Computed values

Q: What does SevenNet-0 (machine-learned potential) give for trigonal TlAgGeF6 (No. 149)?
A: The lowest optical phonon at the zone centre (negative if imaginary) is 17.12 cm⁻¹.

Task: estimate the PBEsol result for tetragonal MnTa2 (No. 139).
Answer: lowest optical phonon at the zone centre (negative if imaginary) 151.5 cm⁻¹

Task: estimate the MACE-MPA-0 (machine-learned potential) result for orthorhombic Zn2Ni3La (No. 65).
Answer: lowest optical phonon at the zone centre (negative if imaginary) 75.68 cm⁻¹

Task: estimate the optB88-vdW result for rhombohedral ZrYAs2 (No. 166).
Answer: lowest optical phonon at the zone centre (negative if imaginary) 128.2 cm⁻¹

Task: estimate the PET-OMat-S+D3(BJ) (machine-learned potential) result for tetragonal magnesium germanium arsenide (No. 122) (pressurized to 4.5 GPa).
Answer: lowest optical phonon at the zone centre (negative if imaginary) 44.07 cm⁻¹

Q: What does LDA give for cubic SnAgSb (No. 216) (remark: doubtful)?
A: The lowest optical phonon at the zone centre (negative if imaginary) is 74.35 cm⁻¹.

Task: estimate the r2SCAN result for monoclinic La6As2SbBi3 (No. 12) (pressurized to 1.5 GPa).
Answer: lowest optical phonon at the zone centre (negative if imaginary) 46.83 cm⁻¹

Q: What does r2SCAN give for monoclinic Bi3AuCo (No. 11) (-1% equibiaxial strain in (001))?
A: The lowest optical phonon at the zone centre (negative if imaginary) is 29.21 cm⁻¹.